First-principles data

r²SCAN predicts that interstitial F at the coincidence interface of Al-terminated θ-CuAl2(001) with Ti(0001) (one solute atom per 1.08 nm², matched at 3:15 surface cells, rotated by 15°, Ti strained by 0.1% and -3.6%) (remark: not checked against measurements; an idealized interface, with no sites tried inside the Ti; the partner has distorted; may depend strongly on the coverage; the host has moments that may be an artifact; the interface was relaxed in a higher electronic state; the conductor would break within itself first; the fracture surfaces are metastable) has a free-surface segregation energy from an interstitial site in bulk CuAl2 (negative if bound) (solute on the CuAl2 fracture surface) of -1.76 eV.